Simulation summary

1. SiSn in Fmmm, neutral Sn vacancy, 32-atom simulation cell, Sn-rich chemical potentials: r2SCAN+D3(BJ)+SOC (remark: doubtful: it includes the strain energy of another functional's geometry) formation enthalpy 1.68 eV